DFT results

Formula & Space group & System & Method & Remark & Result \\
\hline
ordered Hf₀.₅Ti₀.₅Si₂ & C2/m & - & r2SCAN+SOC & - & density of electronic states g(E) within roughly 0.2 eV on either side of the Fermi level 0.460 states/eV per atom \\
Zn₃GaO₄ & I4̄2m & - & DFT (LDA) & - & density of electronic states g(E) within roughly 0.2 eV on either side of the Fermi level 0.102 states/eV per atom \\
TaSiC2 & P63mc & - & hybrid DFT (HSE06) & - & density of electronic states g(E) within roughly 0.2 eV on either side of the Fermi level 0.289 states/eV per atom \\
ordered Zr₀.₅Ti₀.₅Al₃ & P6̄m2 & - & hybrid DFT (HSE06) & - & density of electronic states g(E) within roughly 0.2 eV on either side of the Fermi level 0.421 states/eV per atom \\
NbGa & Cmcm & -1% (010) biaxial strain & DFT (LDA) & doubtful: the average over energy may be far from the value at the Fermi level itself, and can even change the other way & density of electronic states g(E) within roughly 0.2 eV on either side of the Fermi level 0.256 states/eV per atom \\
TiVSi & P4/nmm & +2% axial strain along [100] at fixed cross-section & N12 & - & density of electronic states g(E) within roughly 0.2 eV on either side of the Fermi level 0.568 states/eV per atom; strain energy per atom 3.351 meV per atom; uniaxial stress (+ tensile, − compressive) 3.989 GPa \\
P₂SSe₂ & C2/m & in the As₂SSe₂ lattice & DFT (LDA) & - & density of electronic states g(E) within roughly 0.2 eV on either side of the Fermi level 0.100 states/eV per atom \\
Zr₃V₃SiAs₂ & P6̄2m & - & AM05 & - & density of electronic states g(E) within roughly 0.2 eV on either side of the Fermi level 0.722 states/eV per atom; spin polarization ratio near the Fermi energy 36.10 %; largest atomic spin magnetic moment 0.981 μB \\
antiperovskite Co₃MgC & - & - & r2SCAN+SOC & - & density of electronic states g(E) within roughly 0.2 eV on either side of the Fermi level 0.644 states/eV per atom; largest atomic spin magnetic moment 0.627 μB; largest orbital moment magnitude on any atom 0.042 μB \\
Hf₃AgCu₂ & P4/mmm & - & TM & - & density of electronic states g(E) within roughly 0.2 eV on either side of the Fermi level 1.316 states/eV per atom \\
Hf3CO2 & I4/mmm & - & DFT (PBEsol) & - & density of electronic states g(E) within roughly 0.2 eV on either side of the Fermi level 0.407 states/eV per atom; in-plane Drude plasma frequency 7.850 eV \\
TiHf₂Ga & P4/mmm & - & DFT (PBEsol) & - & density of electronic states g(E) within roughly 0.2 eV on either side of the Fermi level 0.802 states/eV per atom; Voigt–Reuss–Hill shear modulus 65.90 GPa; Young's modulus (Voigt–Reuss–Hill average) 167.1 GPa; elastic tensor component C11 179.0 GPa; elastic tensor component C12 86.64 GPa; elastic tensor component C13 91.88 GPa \\